r²SCAN on HSE06 geometries run on HfZrO4 [Pc], C on O's site next to W on Hf's site, polar orthorhombic phase, Hf and Zr in alternate (001) planes, charge +1, spin 1/2, on the O site with 2 Hf and 1 Zr at a mean 2.11 Å, about C1 symmetry, nucleus: O with 1 W at 2.07 Å, 1 Hf at 2.08 Å and 1 Zr at 2.22 Å, 2.6 Å from the atom with the most spin (remark: this charge is never the stable one; in a test radical the isotropic part was over 25% off the all-electron value) finished: isotropic ¹⁷O HFCC = -14.8 MHz, ¹⁷O anisotropic HFCC A_aniso (A∥ = A_iso + 2A_aniso) = -12.3 MHz
rev-vdW-DF2 run on dimerized Si(100)-(2×1) slab with one Si–OH and one Si–H bond per dimer (all Si–OH on the same side of the row), band of the Si-O stretch of OH bonded to Si (mixed with the bend of OH bonded to Si; one mode per cell) at the reacting site after the step O-H* + HfCl4 → O-HfCl3* + HCl, cell area 1.2 nm² (remark: the product may have lower forms) finished: vibrational frequency in the harmonic approximation = 773 cm-1
LAK on r²SCAN geometries run on a-InGaO (In:Ga = 1:2), O atom (bonded to 1 In and 2 Ga; 2.33 Å from the defect) at interstitial H (charge -1; as H on metal; nearest metals Ga at 1.7 Å, In at 1.9 Å, In at 2.4 Å, Ga at 2.9 Å and Ga at 3.4 Å) (remark: such values missed their lab check; a learned potential made the glass; usually not the lowest form at this charge) finished: C_Q(¹⁷O) = 4.98 MHz
HSE06-D3(BJ) on r²SCAN+rVV10 geometries run on parallel bilayer of CdI2-type ZnBr2 on ZrS2 in AbC CaB stacking, site order bottom to top, uppercase = anion, coherently strained layers (remark: not checked against measurements) finished: potential step ΔV (upper minus lower vacuum) = 69.5 mV